Simulation summary

Crystal, Space group, Theory, D(EF) with spin-orbit interaction [per eV per atom]
In7Sn4Bi, C2/m, DFT-r2SCAN, 0.46
Ta2Nb3Mo3, Immm, DFT-r2SCAN, 0.75
Y6Ge2TeS3, C2/m, DFT-r2SCAN, 0.28
Gd4TiO4Te4, #12, DFT-r2SCAN, 0.08
La3Mg3Au2In, #189, DFT-r2SCAN, 0.74
CoRuIr2O8, #65, r2SCAN+U, 0.32
Gd2IrPb, #123, DFT-r2SCAN, 0.52
Ca2PtGa10, #139, DFT-r2SCAN, 0.26